First-principles data

crystal & space group & system & functional & lowest Γ-point phonon frequency excluding acoustic modes (imaginary reported as negative) [1/cm] \\
\hline
MgGa2P2 & R-3m & on the lattice of MgGa2As2 & WC & 79.31 \\